Computed values

Compound, Symmetry, Case, Theory, Remark, Result
CsLi3Ta4S12, Im-3, -, DFT-PBEsol, -, volume per atom 19.4 Å^3/atom
CoPdNi2, P4/mmm, "(110) surface, 5.4 Å film", DFT-HSE06, doubtful: it includes the strain energy of another functional's geometry, E_surf 1.12 J/m²
Ga2In3P4Sb (11-20) surface, R3m, 8.2 Å slab, DFT (LDA), -, E_vac − E_CBM 4.17 eV
CdMgO6Zn4, P3, "gallium-for-zinc substitution (site 1 of 2), substituted fraction x = 1/12", DFT-r2SCAN, -, substitution energy E_sub -0.31 eV
Bi2SbTe, R-3m, "(11-20) surface, 6.9 Å film", DFT-PBEsol, -, density of electronic states g(E) within roughly 0.2 eV on either side of the Fermi level 0.579 states/eV per atom
B1 scandium monoselenide, -, "rhenium-for-scandium substitution, doped with 6.25% rhenium", HISS, -, density of electronic states g(E) within roughly 0.4 eV on either side of the Fermi level 0.399 states/eV per atom
AsGaIn4Sb4 (100) surface, I-4m2, 9.0 Å slab, DFT-PBEsol, -, E_vac − E_CBM 4.04 eV
PdRhTi4, P4/mmm, "neutral rhodium-on-titanium antisite defect (next to 4 Pd, 1 Rh and 9 Ti), 54 atoms per supercell", DFT-r2SCAN, -, density of electronic states g(E) within roughly 0.4 eV on either side of the Fermi level 0.691 states/eV per atom
MgN8W4Zn3, C2/m, -, DFT-PBEsol, -, computed energy gap 0.35 eV
Fe5Zn, Cmmm, -, MACE-MPA-0 (machine-learned potential), -, ΔEf 0.04 eV/atom
BiCs2LaSe4, P2/m, -, DFT-HSE06, -, hole effective mass (harmonic mean over directions) 0.529 m₀
ordered Sn0.3Ge0.6Si0.1, Cm, "antimony-for-tin substitution (site 1 of 3), substituted fraction x = 1/9", DFT (LDA), -, density of electronic states g(E) within roughly 0.4 eV on either side of the Fermi level 0.182 states/eV per atom
cubic boron nitride, -, "cadmium-for-boron substitution, substituted fraction x = 1/27", optPBE-vdW, -, substitution energy E_sub 12.41 eV
Fe4Pt5Ni, P4/mmm, -, DFT-HSE06, doubtful: it includes the strain energy of another functional's geometry, ΔEf -0.46 eV/atom
AuCs2CuI6, I4/mmm, -, DFT-PBEsol, -, elastic stiffness coefficient c13 4.51 GPa; elastic stiffness coefficient c33 26.80 GPa; elastic stiffness coefficient c44 3.48 GPa; Poisson's ratio (Voigt–Reuss–Hill average) 0.298; longitudinal sound speed in the polycrystalline material 1.981 km s⁻¹; transverse sound velocity vt of the polycrystalline aggregate 1.063 km s⁻¹
Cu3VSe2Te2, Cmm2, "P substituting for Te, 1 in 8", DFT-r2SCAN, -, a-axis length 7.972 Å; unit-cell edge length b 8.194 Å; unit cell dimension c 5.714 Å; average nearest-neighbor distance at the 4-coordinate dopant site 2.257 Å; atomic volume change ΔΩ/Ω0 -1.633 %
HfNi2Si8Ti, P1, "neutral nickel vacancy (5-fold site), 36 atoms per supercell", DFT-PBEsol, -, density of electronic states g(E) within roughly 0.4 eV on either side of the Fermi level 0.388 states/eV per atom
CdGeO3 perovskite, Pnma, "(100) surface, 10.6 Å film", DFT-PBEsol, -, E_vac − E_CBM 5.03 eV
Bi2PTi6, -, "(10-10) slab, roughly 12 angstroms thick, using the ordered phase's crystallographic axes", DFT-PBEsol, -, a-axis length 3.512 Å; unit-cell edge length b 7.237 Å; nearest-neighbor distance averaged over all atoms 2.565 Å; out-of-plane distance between the outermost atoms 10.79 Å
Co2GeMn, Fm-3m, "magnesium-for-manganese substitution, substituted fraction x = 1/8", DFT-r2SCAN, -, density of electronic states g(E) within roughly 0.4 eV on either side of the Fermi level 0.413 states/eV per atom; spin polarisation near the Fermi level 46.96 %; net spin magnetisation per cell 35.43 Bohr magnetons; maximum site-projected spin moment 3.275 Bohr magnetons
AlLaMgPd2 (100) surface, P4/nmm, 6.4 Å slab, WC, -, computed energy gap 0.00 eV
Ni6RuZn, P4/mmm, "neutral ruthenium-on-zinc antisite defect, 32-atom supercell, referenced to the pure elements", DFT-PBEsol, "doubtful: the cells may be in different spin or electronic states, so their differences needn't come from the stated change", formation enthalpy 1.41 eV
As3In4N, Amm2, "neutral indium vacancy (next to 2 N), 32-atom supercell, referenced to the pure elements", DFT-PBEsol, -, formation enthalpy 2.26 eV
ordered Hf0.5Ti0.5N, R-3m, -, DFT-r2SCAN, -, density of electronic states g(E) within roughly 0.2 eV on either side of the Fermi level 0.392 states/eV per atom; average Fermi velocity 6.504 10⁵ m/s